DFT results

Compound, Case, Theory, Remark, Result
"BaSi6 on Si(100), with segregated Ga", -, r2SCAN, -, areal energy density of the interface 0.15 J m-2
Cu(001) on TeO2(101) (paratellurite structure), -, r2SCAN+rVV10 with HSE06 band edges, -, Φ_Bn 1.57 eV
amorphous SiO2/largely crystalline HfO2 with an oxide layer of 75% Zr and 25% Nb, -, r2SCAN, a learned potential made the glass, V_th shift -0.087 V; added thickness 2.816 angstrom; formation energy per cation from the crystalline oxide 0.250 eV
CoSi2 on O-terminated diamond(110), -, r2SCAN with HSE06 band edges, this method failed its lab check, Φ_Bn 2.07 eV; Φ_Bp 3.23 eV
"La0.5Y0.5Al0.75Sc0.25O3/PbTiO3 heterostructure, (001) orientation, at the in-plane lattice constant of SrTiO3", -, a dielectric-dependent hybrid + SOC, -, valence band offset (first layer relative to the second layer) -1.333 eV; theoretical band gap E_g of the first layer 6.891 eV; theoretical band gap E_g of the second layer 2.410 eV
tetragonal AlInP2(100) [zincblende (110)] on orthorhombic SrV2O6(001), -, r2SCAN+rVV10, -, work of separation (WoS) 0.97 J m-2; shortest interatomic distance across the interface 1.76 angstrom; interfacial dipole 0.60 eV
"In0.1875Al0.3125Ga0.5N/GaN heterostructure, (10−10) orientation, at the in-plane lattice constant of GaN", -, HSE06 + SOC, -, conduction band offset (second layer relative to the first layer) 0.156 eV; theoretical band gap E_g of the first layer 3.178 eV; theoretical band gap E_g of the second layer 3.222 eV
orthorhombic RuGa2(010) on hexagonal CuI(10-10), -, r2SCAN+rVV10, -, work of separation (WoS) 1.20 J m-2; shortest interatomic distance across the interface 2.42 angstrom; interfacial dipole 0.29 eV
TiGe2 on ZnS(001), -, r2SCAN, -, areal energy density of the interface 0.60 J m-2
2D heterostructure GaSe/HfSeS, -, r2SCAN+rVV10, -, interlayer binding energy 12.88 meV/Å²; interface spacing 3.467 angstrom; interfacial dipole -0.052 eV
"KNbO3/BaxPb1−xTiO3 (x = 0.5) heterostructure, (001) orientation, at the in-plane lattice constant of Ba0.5Pb0.5TiO3", -, a dielectric-dependent hybrid + SOC, this method failed a lab check: barrier for electrons, conduction band offset (second layer relative to the first layer) 0.384 eV
PtSi(001) contact to Si(001) with selenium substituted for silicon at the interface, 0.84×10¹⁴ per cm², HSE06, the reference site may not be converged; an idealized interface; the same calculation in r2SCAN failed its lab check, energy change on moving the impurity from bulk silicon to the interface -2.04 eV; dopant energy at the interface relative to that in bulk PtSi -2.72 eV; impurity energy in bulk PtSi relative to bulk silicon 0.68 eV
cubic PbSe(100) on cubic HfO2(111), -, r2SCAN+rVV10, -, work of separation (WoS) 0.49 J m-2; shortest interatomic distance across the interface 2.62 angstrom; interfacial dipole -0.60 eV
amorphous Si0.6Zr0.4O1.71N0.19 on GaN, -, r2SCAN with hybrid band edges, a learned potential made the glass; this method failed a lab check: barrier for electrons, conduction-edge offset (barrier for electrons) 2.526 eV
cubic ZrN(100) on orthorhombic ZnSiN2(010), -, r2SCAN+rVV10, -, shortest interatomic distance across the interface 1.84 angstrom; interfacial dipole -2.66 eV
F-43m GaP(110) on Pmc21 AlInN2(100) [wurtzite (11-20)], -, r2SCAN+rVV10 with HSE06 band edges, -, valence band offset (film relative to the substrate) 0.64 eV; conduction band offset (film relative to the substrate) 0.34 eV